Hf6AuSn (Pm-3) / r²SCAN / density of states within about 0.4 eV of the Fermi level: 0.756 states/eV per atom / highest zone-centre vibration of the computed cell: 218.7 cm⁻¹
Ni2InF8 (C2/m) / vdW-DF-cx (remark: not the ground state) / density of states within about 0.4 eV of the Fermi level: 0.733 states/eV per atom / spin polarisation near the Fermi level: -25.68 % / largest spin moment on one atom: 1.299 μB
Rh4NiRuAl6 (I4/mmm) / PBEsol / density of states within about 0.4 eV of the Fermi level: 0.312 states/eV per atom / shear modulus (Hill average): 105.9 GPa / Young's modulus (Hill average): 271.4 GPa / elastic constant C11: 357.2 GPa / elastic constant C12: 111.9 GPa / elastic constant C13: 152.3 GPa
Y3Zn2In (P4/mmm) / HSE06 / density of states within about 0.4 eV of the Fermi level: 0.559 states/eV per atom
SiGe7 (R3) / PBEsol / density of states within about 0.4 eV of the Fermi level: 0.238 states/eV per atom / highest zone-centre vibration of the computed cell: 340.6 cm⁻¹ / energy of mixing from Si and Ge in the Ia-3 structure: 8.009 meV/atom
Mn4Rh4BiSb3 (P-43m) / r²SCAN / density of states within about 0.4 eV of the Fermi level: 0.602 states/eV per atom / spin polarisation near the Fermi level: 2.71 % / highest zone-centre vibration of the computed cell: 212.2 cm⁻¹ / largest spin moment on one atom: 4.097 μB / energy of mixing from MnRhSb and MnRhBi in the F-43m structure: 0.777 meV/atom
Sc2Pt2Ni2ZnIn (P-4m2) / LDA / density of states within about 0.4 eV of the Fermi level: 0.597 states/eV per atom
Sc4AsS3 (I4/mmm) / SCAN+rVV10 / density of states within about 0.4 eV of the Fermi level: 0.457 states/eV per atom
BaYZn4 (C2/m) / PBEsol / density of states within about 0.4 eV of the Fermi level: 0.763 states/eV per atom
HfZrSn2Te8 (I-4m2) / PBEsol / density of states within about 0.4 eV of the Fermi level: 0.390 states/eV per atom
cobalt distannide (I4/mcm) / r²SCAN / density of states within about 0.4 eV of the Fermi level: 0.509 states/eV per atom / Drude plasma energy (mean over directions): 4.667 eV / Drude plasma energy (in the basal plane): 5.021 eV / Drude plasma energy (along c): 3.861 eV / resistivity times mean free path, ρλ (mean over directions): 13.96 10⁻¹⁶ Ω m² / resistivity times mean free path, ρλ (in the basal plane): 12.14 10⁻¹⁶ Ω m²
SrAgF4 (I4/mcm) / HSE06 / density of states within about 0.4 eV of the Fermi level: 0.442 states/eV per atom
Pd3Se2 (R32) / r²SCAN / density of states within about 0.4 eV of the Fermi level: 0.377 states/eV per atom / highest zone-centre vibration of the computed cell: 212.4 cm⁻¹
BaAg2Sn2 (Fmmm) / HSE12s / density of states within about 0.4 eV of the Fermi level: 0.345 states/eV per atom
Co2AlRu3Cu2 (I4mm) / optB86b-vdW / density of states within about 0.4 eV of the Fermi level: 1.123 states/eV per atom / spin polarisation near the Fermi level: -14.19 % / largest spin moment on one atom: 1.046 μB
Ba10CaLa (I4/mmm) / PBEsol+D3(BJ) / density of states within about 0.4 eV of the Fermi level: 1.625 states/eV per atom